Calculated properties

formula, space group, method, result
Lu3YAc4O12, P-1, DFT (r2SCAN), computed electronic band gap 4.76 eV
tetragonal Sc2OsTl, P4/mmm, DFT (r2SCAN), total magnetic moment per atom 0.00 μ_B/atom